Crystal	Symmetry	Functional	Conduction-band effective mass [mₑ]
Na5CuO2Te	P4/mmm	PBEsol	0.47